A neutral P atom on Ge's site in Cl/Ge(001)-(2×1) (1.28 nm² slab cell) was studied in r2SCAN+rVV10 (remark: this method missed its lab check), where its segregation energy from layer 9 to layer 6, negative if favorable equals -0.04 eV and its segregation energy from the ninth atomic layer to the top atomic layer, with that site's Cl gone to the gas as ½ Cl2 (negative if favourable) equals 0.66 eV.